First-principles data

Formula  Symmetry  Method  Remark  ΔE relative to the MoSi<sub>2</sub>-type structure [meV per atom]
tungsten disilicide (WSi<sub>2</sub>)  #225  DFT-LDA  doubtful: it includes the strain energy of another functional's geometry  903.7